HfZrO4 (Pc), Al on Zr's site next to interstitial H, polar orthorhombic phase, Hf and Zr in alternate (001) planes, charge -1, spin 1/2, about C1 symmetry, nucleus: O with 1 H at 0.98 Å, 1 Al at 1.94 Å, 1 Zr at 2.39 Å and 1 Hf at 2.40 Å, 2.39 Å from the atom with the most spin / DD-PBE0 on HSE06 geometries (remark: this charge is never the stable one) / isotropic ¹⁷O hyperfine coupling a -23.3 MHz / axial ¹⁷O hyperfine coupling b (A∥ = a + 2b) -0.71 MHz / quadrupole coupling eQVzz/h of ¹⁷O -4.98 MHz / net spin on the atom (in its Voronoi cell) 0.043 electrons
θ-Al2O3 (C2/m), N on O's site next to a vacancy of Al, charge 0, spin 1, on the Al site with 4 O at a mean 1.77 Å and the O site with 3 Al at a mean 1.83 Å, about Cs symmetry, nucleus: O with 4 Al at 1.79 to 2.02 Å, 3.2 Å from the atom with the most spin / HSE06 / isotropic ¹⁷O hyperfine coupling a -5.99 MHz / axial ¹⁷O hyperfine coupling b (A∥ = a + 2b) -1.10 MHz / quadrupole coupling eQVzz/h of ¹⁷O 0.81 MHz / field-gradient asymmetry η 0.33 / net spin on the atom (in its Voronoi cell) 0.013 electrons / net s spin on the atom (in its PAW sphere) 0.001 electrons
monoclinic HfO2 (P21/c), Ti on Hf's site next to Y on Hf's site, charge 0, spin 1/2, about C1 symmetry, nucleus: O with 3 Hf at 2.05 to 2.13 Å, 2.72 Å from the atom with the most spin / PBEsol on HSE06 geometries (remark: a lower, rearranged state exists) / isotropic ¹⁷O hyperfine coupling a -2.53 MHz / axial ¹⁷O hyperfine coupling b (A∥ = a + 2b) -6.22 MHz / quadrupole coupling eQVzz/h of ¹⁷O 0.64 MHz / net spin on the atom (in its Voronoi cell) 0.038 electrons
monoclinic ZrO2 (P21/c), Nb on Zr's site next to interstitial F, charge -2, spin 1, about C1 symmetry, nucleus: O with 2 Zr at 2.01 to 2.03 Å and 1 Nb at 2.10 Å, 2.1 Å from the atom with the most spin / r2SCAN on HSE06 geometries (remark: in a test radical the isotropic part was over 25% off the all-electron value) / isotropic ¹⁷O hyperfine coupling a 0.13 MHz / axial ¹⁷O hyperfine coupling b (A∥ = a + 2b) 0.98 MHz